Task: estimate the the study of a defect in DD-RSH-CAM (with r2SCAN's lattice and size correction) result for S vacancy in Li2BaS2 [I4/mmm].
Answer: deepest defect level from the nearest band edge (DD-RSH-CAM) 1.23 eV and anion vacancy donor level below the conduction band minimum (DD-RSH-CAM) 0.56 eV

Task: estimate the a hydrogen-like model (on r2SCAN's band mass) result for H_i in orthorhombic InAlO3 [Pnma, #62] (remark: a hydrogen-like estimate).
Answer: deepest defect level from the nearest band edge (DD-RSH-CAM) 0.06 eV and DD-RSH-CAM donor level of H_i below the conduction band minimum 0.06 eV

Q: What does a hydrogen-like model (on r2SCAN's band mass) give for H_i in trigonal InGeO3 [P-31m, #162] (remark: a hydrogen-like estimate)?
A: The deepest defect level from the nearest band edge (DD-RSH-CAM) is 0.05 eV and the DD-RSH-CAM donor level of H_i below the conduction band minimum is 0.05 eV.